DFT results

With r2SCAN, we obtain for HfCs2O3 [No. 63] a bulk modulus of 48 GPa. With r2SCAN, we obtain for GaCoSr3O6 [No. 167] (spin-unpolarized) a bulk modulus of 135 GPa. With r2SCAN, we obtain for ordered TiSn0.25Si1.75 [No. 2] a bulk modulus of 124 GPa. Calculations on ZnCa2Si3 [No. 69] with r2SCAN yield a bulk modulus of 68 GPa.